Calculated properties

monoclinic hafnia (P21/c), Hf-site vacancy, net spin moment: 1 μB for charge -1, 0 μB for charge -2, metastable defect configuration for charge -1 by r2SCAN + one-dimensional multiphonon theory with HSE06 coupling (remark: one charge is never the lowest (negative U); the host also self-traps holes; from an extrapolated curve; near or past the s-wave limit, so it only shows fast capture; depends on where the coupling is taken; such values missed their lab check badly, and real capture can be far faster) → hole-capture cross section of the -2 charge state at 300 K, direct multiphonon process 7.8e-13 cm²